DFT results

Calculations on scandium monogermanide (space group Cmcm) with G0W0 from r2SCAN yield a G0W0 electron lifetime at 2 eV of 6.5 fs, an inelastic mean free path (IMFP) of 2 eV electrons from G₀W₀ of 2.5 nm, an inelastic mean free path (IMFP) of 5 eV electrons from G₀W₀ of 0.5 nm, a quasihole lifetime at 2 eV from one-shot GW of 7.8 fs and an inelastic mean free path (IMFP) of 2 eV holes from G₀W₀ of 3.0 nm.
Calculations on HfTaC2 (space group R-3m) with r2SCAN+rVV10 yield a volume per atom of 12 Å3/atom.
With r2SCAN0, we obtain for PdB2O4 (space group I-42d) an ε_inf of 3.51, a lowest optical phonon frequency at Γ of 112 1/cm and a highest Γ-point phonon frequency including LO–TO splitting of 1244 1/cm.
With r2SCAN+rVV10, we obtain for Nd4SbTe3 (space group I4/mmm) a density ρ of 7.01 g/cc, an energy relative to the most stable decomposition products of 1 meV per atom and a DOS at EF of 0.48 per eV per atom.
With HSEsol, we obtain for Tl2SeCl4 (space group P4/mmm) (remark: without LO-TO splitting) a highest optical phonon frequency at Γ of 273 1/cm.
Calculations on K2PtO2 (space group Immm) with r²SCAN yield a formation energy per atom of -1.2 eV per atom.
Calculations on TaV3Ga2C2 (space group P3m1) with r²SCAN yield a density ρ of 8.29 g/cc, an energy relative to the most stable decomposition products of 19 meV per atom, a cohesive energy per atom of 5.93 eV per atom and a DOS at EF of 0.52 per eV per atom.
With r²SCAN, we obtain for Tb7MnI12 (space group R-3) a volume per atom of 38 Å3/atom.